When a (11-20)-oriented Na3N surface (P6/mmm) (6.6 Å thick film) is calculated with RPBE+D3, the calculated E_gap is 0.0 eV.
We ran HSE06@PBE on Li3SbO4 (I4/mmm) and found that its calculated E_gap is 3.6 eV.
We ran MACE-MPA-0 (machine-learned potential) on a neutral Te antisite on the S site (TeS) in HfSTe (P-6m2) (24-atom supercell, elemental reference states) (remark: doubtful: it includes the strain energy of another functional's geometry) and found that its formation energy is 1.0 eV.
We ran vdW-DF2 on a substitutional Se impurity at the As site (SeAs) in Ga4P3As (R-3m) (1/4 substitution) (remark: doubtful: it includes the strain energy of another functional's geometry) and found that its ΔE_sub is 0.2 eV.
We ran PBE on VTaTi2O8 (P1) and found that its mean atomic volume is 11 Å^3/atom.
We ran B3LYP+D3(BJ) on Ti2SnHfO8 (C2) and found that its calculated E_gap is 4.1 eV.
When Ba4S3O (Pm-3m) is calculated with MACE-MPA-0 (machine-learned potential), the θD^el is 254.6 K.
When an isolated sheet of MoZrSe2Te2 (Pm) (1-layer-thick film) is calculated with LDA, the vacuum work function is 5.0 eV.
We ran LDA on a neutral vacant I site (VI) in TlCsClI (P4mm) (32 atoms/cell) (remark: doubtful) and found that its total magnetic moment per cell is 0.473 Bohr magnetons and its largest on-site spin moment is 0.082 Bohr magnetons.
We ran SevenNet-l3i5 (machine-learned potential) on NiCoAsSb (P3m1) and found that its bulk modulus B is 127 GPa.
When the (010) surface of HfTiGe2 (Amm2) (5.7 Å film) is calculated with PET-MAD-S 1.6 (machine-learned potential), the specific surface energy is 1.6 J/m2.
When a (100)-oriented WGeSi surface (I4mm) (6.5 Å thick film) is calculated with PBE (remark: doubtful: it includes the strain energy of another functional's geometry), the specific surface energy is 2.3 J/m2.
In experiments on TiN (Fm-3m), the work function is 3.74 eV. When a (001)-oriented TiN surface (18.9 Å thick film) is calculated with PBE, the vacuum work function is 2.9 eV.
We ran optB86b-vdW on NiFeTe2 (P-3m1) and found that its density of electronic states g(E) within roughly 0.2 eV on either side of the Fermi level is 0.940 states/eV per atom and its average Fermi velocity is 3.038 10⁵ m/s.
We ran LDA+U on HfTiV2O8 (Pm) and found that its magnetic moment is 0.2 μ_B/atom.
When a sheet of HfZrSe4 (C2/m) (2 layers) is calculated with GLLB-SC (remark: doubtful), the electron effective mass m* is 0.36 m₀.
We ran SevenNet-l3i5 (machine-learned potential) on a (010)-oriented TiSi surface (Cmmm) (16.4 Å thick film) and found that its specific surface energy is 1.2 J/m2.
When a substitutional Te impurity at the S site (TeS) in a sheet of TiSSe (1/12 substitution) is calculated with PBE (remark: doubtful), the vacuum work function is 5.3 eV.
When Ga2AlInO6 (R3) is calculated with PBEsol, the theoretical density is 6.168 g/cm^3, the nearest-neighbor distance averaged over all atoms is 1.937 Å, the cell parameter a is 5.078 Å, the c-axis lattice parameter is 13.64 Å, the mean separation ⟨d⟩ between aluminum and its 6 closest neighbors is 1.932 Å and the mean separation ⟨d⟩ between gallium and its 6 closest neighbors is 2.022 Å.
We ran PET-OMat-S (machine-learned potential) on Fe3Co4Ni (Amm2) and found that its bulk modulus B is 61 GPa.
We ran rev-vdW-DF2 on SnSiGe2 (P-4m2) and found that its calculated E_gap is 0.0 eV.
Measurements on TaNO (P21/c) find a band gap of 2.29 eV. When beta-TaNO is calculated with GLLB-SC, the calculated E_gap is 3.5 eV.
We ran PBE on a (11-20)-oriented In4As3Sb surface (P3m1) (8.9 Å thick film) and found that its specific surface energy is 0.3 J/m2.
We ran PBE on As substituting for Ge in SnGeSi6 (P-42m) (1 in 4) and found that its cell parameter a is 5.623 Å, its c-axis lattice parameter is 5.686 Å, its average distance from the dopant site to its 4 nearest neighbors is 2.476 Å and its per-atom volume change ΔV/V0 is -0.190 %.